DFT results

polar o-phase (Pca21) HfO2 (111) film with 4 layers of metal ions and vacuum on both sides, polar axis along c, clean surfaces | r2SCAN+rVV10 (remark: this method missed its lab check) | Δd_1,2/d_bulk (cation layers counted from the positive-polarization face) 0.2 % | Δd_2,3/d_bulk (cation layers counted from the positive-polarization face) 0.6 % | Δd_3,4/d_bulk (cation layers counted from the positive-polarization face) 0.1 %
free-standing (111) slab of monoclinic (P21/c) ZrO2 with 5 cation layers, bare slab subjected to a biaxial strain of +3% | r2SCAN+rVV10 (remark: this method missed its lab check) | interlayer relaxation between cation layers 1 and 2 relative to the bulk (numbered from the surface, averaged over both faces) -0.4 % | interlayer relaxation between cation layers 2 and 3 relative to the bulk (numbered from the surface, averaged over both faces) 0.0 %
polar o-phase (Pca21) Hf0.5Zr0.5O2 (101) film with 8 layers of metal ions and vacuum on both sides, both faces modified, each with 1 × (2 F replacing one O) per 37 Å² cell, Hf and Zr occupying alternate planes, polar along c | r2SCAN+rVV10 (remark: not checked against measurements; it may have no barrier to the lower form; only metastable) | Δd_1,2/d_bulk (cation layers counted from the positive-polarization face) -15.8 % | Δd_2,3/d_bulk (cation layers counted from the positive-polarization face) 6.1 % | Δd_3,4/d_bulk (cation layers counted from the positive-polarization face) -1.4 % | Δd_4,5/d_bulk (cation layers counted from the positive-polarization face) 2.3 % | Δd_5,6/d_bulk (cation layers counted from the positive-polarization face) 0.0 % | Δd_6,7/d_bulk (cation layers counted from the positive-polarization face) 5.8 %